Calculated properties

hydroxylated m-ZrO2(-111) slab with 4.5 bridge-bonded OH per nm² of surface, Si atom (bonded to H and 3 N) of intact adsorbed SiH(NMe2)3, coverage 0.75 per nm² by r²SCAN+rVV10 (remark: a bond of the surface opens) => bond length Si-H 1.47 Å, shortest bond length Si-N 1.72 Å, longest bond length Si-N 1.78 Å, height above the adsorbate-free surface's top heavy atom 1.8 Å